crystal; space group; theory; remark; result
AgCu7Sb8F48; Fm-3m; r²SCAN; the magnetic order is undecided; "maximum local magnetic moment 0.08 μ_B; magnetization 0.00 T"
Th4MnO4Se5; I4/mmm; r²SCAN; -; "maximum local magnetic moment 4.33 μ_B; magnetization 0.00 T; energy of the lowest non-ferromagnetic order relative to the ferromagnetic state -19 meV per magnetic atom"
V8InMg7O16; P-1; HSE06; -; "maximum local magnetic moment 2.20 μ_B; magnetization 0.00 T; energy of the lowest non-ferromagnetic order relative to the ferromagnetic state -249 meV per magnetic atom"
α-MoMnO4; -; r2SCANh; -; "maximum local magnetic moment 4.15 μ_B; magnetization 0.00 T; energy of the lowest non-ferromagnetic order relative to the ferromagnetic state -8 meV per magnetic atom"